DFT results

Ti3TaC4 (Pm-3m) by r²SCAN => temperature coefficient of resistivity at 300 K 0.50 % per K, volume resistivity at 77 K 0.90 micro-ohm cm, 300 K resistivity of a 8 nm line along the most conductive of the three axes 21 micro-ohm cm, current-weighted MFP at 300 K 9.7 nm, Drude relaxation time at 300 K 13 fs, electronic thermal conductivity from the Wiedemann–Franz law at 300 K 52 W/m·K